compound & symmetry & case & method & remark & result \\
\hline
MgSe8Zn7 & F-43m & substitutional Mn on the Mg site (MnMg), chemically ordered alloy, elemental reservoirs (Δμ_i = 0 for all species) & rev-vdW-DF2 with HSE06 band edges & not checked against measurements & formation energy with the Fermi level at midgap 1.63 eV; defect charge state q (E_F at midgap) 0.00 e \\
hafnon (HfO4Si) & - & substitutional Ru on the Si site (RuSi), at the chemical-potential limit giving the lowest formation energy, Δμ(Ru) = -1.39 eV, Δμ(Si) = -7.1 eV (elemental references) & r2SCAN with HSE06 band edges & not checked against measurements & formation energy with the Fermi level at midgap 3.23 eV \\